Calculated properties

According to r2SCAN meta-GGA, tetragonal Zr₂N in P4₂/mnm, tetragonal has an E_f of -1.4 eV atom⁻¹. According to r2SCAN meta-GGA, rhombohedral RbNdS₂ in R3̄m, rhombohedral has an E_f of -2.1 eV atom⁻¹. According to r2SCAN meta-GGA, SrGe2B2O8 in Pnma has an E_f of -2.4 eV atom⁻¹. According to r2SCAN meta-GGA, Li3YPt2In2 in R-3m has an E_f of -0.7 eV atom⁻¹. At the r2SCAN meta-GGA level, monoclinic CeCuZn₇Co₁₅S₃₂ in Cm, monoclinic (nonmagnetic calculation) shows an E_f of -0.7 eV atom⁻¹. According to r2SCAN meta-GGA, rhombohedral La₂CoAlO₆ in R3̄, rhombohedral has an E_f of -3.1 eV atom⁻¹. At the r2SCAN+U level, monoclinic Lu₃HfV₄O₁₂ in P2₁/m, monoclinic shows an E_f of -3.2 eV atom⁻¹. According to r2SCAN meta-GGA, orthorhombic Sr₃NiCu₂ in Pnma, orthorhombic has an E_f of 0.0 eV atom⁻¹. At the r2SCANh level, monoclinic Li₇BiS₂ in C2/m, monoclinic shows an E_f of -1.1 eV atom⁻¹. According to r2SCAN+rVV10, tetragonal LiHgZnInS₄ in I4̄, tetragonal has an E_f of -0.9 eV atom⁻¹. At the r2SCAN+rVV10 level, tetragonal La₄SbO₄Cl₂ in I4/mmm, tetragonal shows an E_f of -3.3 eV atom⁻¹. At the r2SCAN meta-GGA level, tetragonal PbSi₉O₂₀ in I4̄, tetragonal shows an E_f of -2.8 eV atom⁻¹. At the r2SCAN meta-GGA level, orthorhombic Cs₂HfO₃ in Cmce, orthorhombic shows an E_f of -2.6 eV atom⁻¹. According to r2SCAN+rVV10, tetragonal copper aluminium ditelluride (CuAlTe₂) in P4̄2m, tetragonal has an E_f of -0.3 eV atom⁻¹. At the HSE06 hybrid DFT level, tetragonal Mg₂SnSiP₄ in I4̄, tetragonal shows an E_f of -0.4 eV atom⁻¹. According to r2SCAN meta-GGA, tetragonal Re₇OsAl₈Si₈ in I4mm, tetragonal has an E_f of -0.5 eV atom⁻¹.